{"compound": "amorphous InGaZnO4 (cooled at 270 K/ps)", "system": "random O atom, defect-free", "method": "LAK with a full core hole on r2SCAN geometries", "remark": "such values missed their lab check; a learned potential made the glass", "centroid of the O K-edge absorption (over 528 to 548 eV, with 1 eV broadening, calibrated to ZnO's measured peak, highest of 32 sites) [eV]": 538.80, "scatter (1σ) of the centroid of the O K-edge absorption (over 32 sites) [eV]": 0.22, "centroid of the O K-edge absorption (over 528 to 548 eV, with 1 eV broadening, calibrated to ZnO's measured peak, mean over the 5 sites where it's bonded to 2 In and 1 Ga) [eV]": 538.34, "centroid of the O K-edge absorption (over 528 to 548 eV, with 1 eV broadening, calibrated to ZnO's measured peak, mean over the 3 sites where it's bonded to 1 In and 2 Ga) [eV]": 538.42, "centroid of the O K-edge absorption (over 528 to 548 eV, with 1 eV broadening, calibrated to ZnO's measured peak, mean over the 5 sites where it's bonded to 1 In, 1 Ga and 1 Zn) [eV]": 538.48, "centroid of the O K-edge absorption (over 528 to 548 eV, with 1 eV broadening, calibrated to ZnO's measured peak, mean over the 3 sites where it's bonded to 1 In, 1 Ga and 2 Zn) [eV]": 538.61}
{"compound": "amorphous multicomponent oxide with In, Ga and Zn cations in a mole ratio of 4:2:3", "system": "O atom (of those within 4 Å) whose 1s level changes most at an O vacancy (charge +2)", "method": "LAK with a full core hole on r2SCAN geometries", "remark": "such values missed their lab check; a learned potential made the glass; some sites aren't minima in HSE06; some sites include a lasting rearrangement of the glass", "centroid of the O K-edge absorption (over 528 to 548 eV, with 1 eV broadening, calibrated to ZnO's measured peak, highest of 16 sites) [eV]": 538.98, "scatter (1σ) of the centroid of the O K-edge absorption (over 16 sites) [eV]": 0.32, "shift of the onset of the O K-edge absorption (relative to the same atom without the defect, mean over 16 sites) [eV]": -0.12, "shift of the onset of the O K-edge absorption (relative to the same atom without the defect, lowest of 16 sites) [eV]": -1.04, "shift of the onset of the O K-edge absorption (relative to the same atom without the defect, highest of 16 sites) [eV]": 0.74, "scatter (1σ) of the shift of the onset of the O K-edge absorption (over 16 sites) [eV]": 0.47}
{"compound": "amorphous multicomponent oxide with In, Ga and Zn cations in a mole ratio of 1:3:2", "system": "hydroxyl's O at interstitial H (charge +1)", "method": "LAK with a full core hole on r2SCAN geometries", "remark": "such values missed their lab check; a learned potential made the glass", "centroid of the O K-edge absorption (over 528 to 548 eV, with 1 eV broadening, calibrated to ZnO's measured peak, highest of 16 sites) [eV]": 539.91, "scatter (1σ) of the centroid of the O K-edge absorption (over 16 sites) [eV]": 0.28, "shift of the onset of the O K-edge absorption (relative to the same atom without the defect, mean over 16 sites) [eV]": 1.88, "shift of the onset of the O K-edge absorption (relative to the same atom without the defect, lowest of 16 sites) [eV]": 1.25, "shift of the onset of the O K-edge absorption (relative to the same atom without the defect, highest of 16 sites) [eV]": 2.36, "scatter (1σ) of the shift of the onset of the O K-edge absorption (over 16 sites) [eV]": 0.35}